According to PBEsol, Sr₂LuGaO₅ (space group Ima2) has a net moment of 0.00 μB per atom.

According to r²SCAN+rVV10, Mg₅As₃H (space group R3m) has a net moment of 0.00 μB per atom.

According to PBE, Gd₄Cu₂S₇ (space group C2/m) has a net moment of 0.00 μB per atom.

At the r²SCAN+rVV10 level, ScSn₂TaO₆ (space group R3m) shows a net moment of 0.00 μB per atom.

According to r2SCAN, Eu₃(BO₃)₂ (space group R-3m) has a net moment of 1.91 μB per atom.

At the PBE level, CsLiVTe₂ (space group I-4m2) shows a net moment of 0.60 μB per atom.

According to r2SCAN, NbRhB (space group Pnma) has a net moment of 0.00 μB per atom.

According to r²SCAN+rVV10, zircon-type BiVO₄ has a net moment of 0.00 μB per atom.

At the r2SCAN level, SrCaCrTcO₆ (space group P2₁) shows a net moment of 0.10 μB per atom.

According to r2SCAN, Co₃Pt₄Cu (space group I4/mmm) (remark: the magnetic order is undecided) has a net moment of 1.00 μB per atom.

According to PBE, Cs₂Be₃S₄ (space group C222) has a net moment of 0.00 μB per atom.

According to r²SCAN+rVV10, Cs2PaTaTe6 (space group Fm-3m) has a net moment of 0.00 μB per atom.

At the r²SCAN+U level, TlMoF4 (space group C2/c) shows a net moment of 0.00 μB per atom.

According to PBE, Cs3SnCl (space group P63/mmc) has a net moment of 0.40 μB per atom.

At the PBE level, BaMgSnS₄ (space group I-4) shows a net moment of 0.00 μB per atom.

According to r2SCAN, RbMn2AsPo (space group P4/nmm) has a net moment of 0.00 μB per atom.

According to r2SCAN, FrMn₂As₂ (space group I4/mmm) has a net moment of 0.00 μB per atom.

At the PBE level, TiCl3 (space group R-3c) shows a net moment of 0.25 μB per atom.

According to PBE, CeBC3 (space group Cmmm) has a net moment of 0.00 μB per atom.

According to r2SCAN, Y₂FeN₃ (space group Immm) has a net moment of 0.00 μB per atom.

According to r²SCAN+U, CoTcF₆ (space group R-3) has a net moment of 0.00 μB per atom.

According to r2SCAN, BaCu₂ZrS₄ (space group Pc) has a net moment of 0.00 μB per atom.

At the r²SCAN+rVV10 level, Eu3SBr4 (space group Amm2) shows a net moment of 2.62 μB per atom.

According to PBE, La₂ZrO₅ (space group C2/m) has a net moment of 0.00 μB per atom.

At the r²SCAN+U level, Pb2MnSiO6 (space group P21/m) (remark: the magnetic order is undecided) shows a net moment of 0.30 μB per atom.

At the r2SCAN level, LaHo₃S₆ (space group P2₁/m) (remark: 4f moments left out) shows a net moment of 0.00 μB per atom.

At the r²SCAN+rVV10 level, Cs₂BiInI₆ (space group Fm-3m) shows a net moment of 0.00 μB per atom.

At the r2SCAN level, CeNi4Hg (space group F-43m) (remark: the magnetic order is undecided) shows a net moment of 0.02 μB per atom.

According to HSE06, K₂FeSe₂ (space group Ibam) has a net moment of 0.00 μB per atom.

According to r²SCAN+rVV10, NaCrBr₃ (space group R3c) has a net moment of 0.80 μB per atom.

At the r2SCAN level, CsHoCdTe₃ (space group Cmcm) (remark: 4f moments left out) shows a net moment of 0.00 μB per atom.

According to r2SCAN, Ba₂TmPaO₆ (space group Fm-3m) (remark: 4f moments left out) has a net moment of 0.00 μB per atom.